{"formula": "In7Ga4", "sg": "#187", "xc": "r2SCAN meta-GGA", "average volume of indium atoms by Bader partitioning [Å^3]": 25.7, "average volume of gallium atoms by Bader partitioning [Å^3]": 21.3}
{"formula": "Ca2Fe2O5", "sg": "#46", "xc": "r2SCAN+U", "average volume of calcium atoms by Bader partitioning [Å^3]": 11.7, "average volume of iron atoms by Bader partitioning [Å^3]": 8.6, "average volume of oxygen atoms by Bader partitioning [Å^3]": 14.2}
{"formula": "BaNb2V2O11", "sg": "#166", "xc": "r2SCAN meta-GGA", "average volume of barium atoms by Bader partitioning [Å^3]": 24.6, "average volume of niobium atoms by Bader partitioning [Å^3]": 9.0, "average volume of vanadium atoms by Bader partitioning [Å^3]": 7.7, "average volume of oxygen atoms by Bader partitioning [Å^3]": 16.8}
{"formula": "Cu2O(AsO4)", "sg": "#7", "xc": "r2SCAN meta-GGA", "average volume of copper atoms by Bader partitioning [Å^3]": 9.2, "average volume of arsenic atoms by Bader partitioning [Å^3]": 7.7, "average volume of oxygen atoms by Bader partitioning [Å^3]": 13.7}
{"formula": "C13H11BrF3NO4", "sg": "#2", "xc": "r2SCAN+rVV10", "average volume of carbon atoms by Bader partitioning [Å^3]": 8.2, "average volume of hydrogen atoms by Bader partitioning [Å^3]": 6.1, "average volume of oxygen atoms by Bader partitioning [Å^3]": 15.4, "average volume of nitrogen atoms by Bader partitioning [Å^3]": 14.2, "average volume of bromine atoms by Bader partitioning [Å^3]": 35.7, "average volume of fluorine atoms by Bader partitioning [Å^3]": 15.4}
{"formula": "Sc5Al", "sg": "#123", "xc": "r2SCAN meta-GGA", "average volume of scandium atoms by Bader partitioning [Å^3]": 20.4, "average volume of aluminum atoms by Bader partitioning [Å^3]": 30.3}
{"formula": "Ca5Ag4Sn", "sg": "#123", "xc": "r2SCAN meta-GGA", "average volume of calcium atoms by Bader partitioning [Å^3]": 15.1, "average volume of silver atoms by Bader partitioning [Å^3]": 34.9, "average volume of tin atoms by Bader partitioning [Å^3]": 41.4}
{"formula": "Sc3CrS6", "sg": "R-3", "xc": "r2SCAN meta-GGA", "average volume of scandium atoms by Bader partitioning [Å^3]": 10.1, "average volume of chromium atoms by Bader partitioning [Å^3]": 9.8, "average volume of sulfur atoms by Bader partitioning [Å^3]": 27.0}
{"formula": "Ba2CeBe2P4", "sg": "C2/m", "xc": "r2SCAN meta-GGA", "average volume of barium atoms by Bader partitioning [Å^3]": 27.3, "average volume of cerium atoms by Bader partitioning [Å^3]": 19.1, "average volume of beryllium atoms by Bader partitioning [Å^3]": 2.8, "average volume of phosphorus atoms by Bader partitioning [Å^3]": 32.1}
{"formula": "Tl2MgMnCl6", "sg": "P21/c", "xc": "r2SCAN+U+rVV10", "average volume of thallium atoms by Bader partitioning [Å^3]": 29.8, "average volume of magnesium atoms by Bader partitioning [Å^3]": 5.4, "average volume of manganese atoms by Bader partitioning [Å^3]": 11.0, "average volume of chlorine atoms by Bader partitioning [Å^3]": 28.1}
{"formula": "Cu2SnSeS2", "sg": "#36", "xc": "r2SCAN meta-GGA", "average volume of copper atoms by Bader partitioning [Å^3]": 14.3, "average volume of tin atoms by Bader partitioning [Å^3]": 20.1, "average volume of selenium atoms by Bader partitioning [Å^3]": 28.7, "average volume of sulfur atoms by Bader partitioning [Å^3]": 24.4}
{"formula": "PdGe2", "sg": "#58", "xc": "r2SCAN meta-GGA", "average volume of palladium atoms by Bader partitioning [Å^3]": 17.8, "average volume of germanium atoms by Bader partitioning [Å^3]": 17.5}
{"formula": "AgGa5", "sg": "#65", "xc": "r2SCAN meta-GGA", "average volume of silver atoms by Bader partitioning [Å^3]": 18.7, "average volume of gallium atoms by Bader partitioning [Å^3]": 17.4}
{"formula": "FeNi2GaN", "sg": "#123", "xc": "r2SCAN meta-GGA", "average volume of iron atoms by Bader partitioning [Å^3]": 10.3, "average volume of nickel atoms by Bader partitioning [Å^3]": 10.7, "average volume of gallium atoms by Bader partitioning [Å^3]": 13.8, "average volume of nitrogen atoms by Bader partitioning [Å^3]": 7.8}
{"formula": "LaNi4Sb2", "sg": "P42/mnm", "xc": "r2SCAN meta-GGA", "average volume of lanthanum atoms by Bader partitioning [Å^3]": 20.8, "average volume of nickel atoms by Bader partitioning [Å^3]": 13.5, "average volume of antimony atoms by Bader partitioning [Å^3]": 22.5}
{"formula": "TlPdBr3", "sg": "C2/c", "xc": "r2SCAN+rVV10", "average volume of thallium atoms by Bader partitioning [Å^3]": 33.3, "average volume of palladium atoms by Bader partitioning [Å^3]": 19.8, "average volume of bromine atoms by Bader partitioning [Å^3]": 31.9}
{"formula": "Sc2RhSi3", "sg": "Cm", "xc": "r2SCAN meta-GGA", "average volume of scandium atoms by Bader partitioning [Å^3]": 10.9, "average volume of rhodium atoms by Bader partitioning [Å^3]": 21.3, "average volume of silicon atoms by Bader partitioning [Å^3]": 17.8}
{"formula": "ZnCoGeO4", "sg": "P4122", "xc": "r2SCAN+U", "average volume of zinc atoms by Bader partitioning [Å^3]": 8.6, "average volume of cobalt atoms by Bader partitioning [Å^3]": 11.3, "average volume of germanium atoms by Bader partitioning [Å^3]": 6.1, "average volume of oxygen atoms by Bader partitioning [Å^3]": 11.8}
{"formula": "La2MnSi2", "sg": "#12", "xc": "r2SCAN meta-GGA", "average volume of lanthanum atoms by Bader partitioning [Å^3]": 24.7, "average volume of manganese atoms by Bader partitioning [Å^3]": 16.5, "average volume of silicon atoms by Bader partitioning [Å^3]": 26.7}
{"formula": "Mg2Ga3Al3", "sg": "Pmmm", "xc": "r2SCAN meta-GGA", "average volume of magnesium atoms by Bader partitioning [Å^3]": 6.0, "average volume of gallium atoms by Bader partitioning [Å^3]": 23.5, "average volume of aluminum atoms by Bader partitioning [Å^3]": 18.8}
{"formula": "ZrIn2", "sg": "#141", "xc": "r2SCAN meta-GGA", "average volume of zirconium atoms by Bader partitioning [Å^3]": 17.8, "average volume of indium atoms by Bader partitioning [Å^3]": 24.3}
{"formula": "Sr3Zn4Sn2", "sg": "#12", "xc": "r2SCAN meta-GGA", "average volume of strontium atoms by Bader partitioning [Å^3]": 20.6, "average volume of zinc atoms by Bader partitioning [Å^3]": 25.3, "average volume of tin atoms by Bader partitioning [Å^3]": 39.2}
{"formula": "C14H15BrO", "sg": "#4", "xc": "r2SCAN+rVV10", "average volume of carbon atoms by Bader partitioning [Å^3]": 9.9, "average volume of hydrogen atoms by Bader partitioning [Å^3]": 6.6, "average volume of oxygen atoms by Bader partitioning [Å^3]": 17.0, "average volume of bromine atoms by Bader partitioning [Å^3]": 35.2}
{"formula": "V2Pt9Ga", "sg": "#123", "xc": "r2SCAN meta-GGA", "average volume of vanadium atoms by Bader partitioning [Å^3]": 9.1, "average volume of platinum atoms by Bader partitioning [Å^3]": 16.6, "average volume of gallium atoms by Bader partitioning [Å^3]": 10.6}
{"formula": "Lu5Pd2In4", "sg": "#55", "xc": "r2SCAN meta-GGA", "average volume of lutetium atoms by Bader partitioning [Å^3]": 16.5, "average volume of palladium atoms by Bader partitioning [Å^3]": 25.0, "average volume of indium atoms by Bader partitioning [Å^3]": 29.7}
{"formula": "NbRh5Zn2", "sg": "#139", "xc": "r2SCAN meta-GGA", "average volume of niobium atoms by Bader partitioning [Å^3]": 11.9, "average volume of rhodium atoms by Bader partitioning [Å^3]": 15.6, "average volume of zinc atoms by Bader partitioning [Å^3]": 10.8}
{"formula": "K2BaCeS4", "sg": "#74", "xc": "r2SCAN+rVV10", "average volume of potassium atoms by Bader partitioning [Å^3]": 22.0, "average volume of barium atoms by Bader partitioning [Å^3]": 26.9, "average volume of cerium atoms by Bader partitioning [Å^3]": 19.2, "average volume of sulfur atoms by Bader partitioning [Å^3]": 36.1}
{"formula": "Ca2ZrS4", "sg": "Pbam", "xc": "r2SCAN meta-GGA", "average volume of calcium atoms by Bader partitioning [Å^3]": 13.6, "average volume of zirconium atoms by Bader partitioning [Å^3]": 12.6, "average volume of sulfur atoms by Bader partitioning [Å^3]": 30.1}
{"formula": "SrTaO2N", "sg": "Cc", "xc": "r2SCAN meta-GGA", "average volume of strontium atoms by Bader partitioning [Å^3]": 16.0, "average volume of tantalum atoms by Bader partitioning [Å^3]": 9.4, "average volume of oxygen atoms by Bader partitioning [Å^3]": 13.1, "average volume of nitrogen atoms by Bader partitioning [Å^3]": 14.2}
{"formula": "LaScAgGa", "sg": "#216", "xc": "r2SCAN meta-GGA", "average volume of lanthanum atoms by Bader partitioning [Å^3]": 22.9, "average volume of scandium atoms by Bader partitioning [Å^3]": 14.2, "average volume of silver atoms by Bader partitioning [Å^3]": 27.9, "average volume of gallium atoms by Bader partitioning [Å^3]": 30.0}
{"formula": "C24H18BrCo2KO8", "sg": "P-1", "xc": "r2SCAN+rVV10", "average volume of potassium atoms by Bader partitioning [Å^3]": 21.4, "average volume of cobalt atoms by Bader partitioning [Å^3]": 9.9, "average volume of hydrogen atoms by Bader partitioning [Å^3]": 5.4, "average volume of carbon atoms by Bader partitioning [Å^3]": 9.3, "average volume of oxygen atoms by Bader partitioning [Å^3]": 17.0, "average volume of bromine atoms by Bader partitioning [Å^3]": 44.7}
{"formula": "Y2Ti2Co15", "sg": "R-3m", "xc": "r2SCAN meta-GGA", "average volume of yttrium atoms by Bader partitioning [Å^3]": 14.2, "average volume of titanium atoms by Bader partitioning [Å^3]": 10.1, "average volume of cobalt atoms by Bader partitioning [Å^3]": 13.3}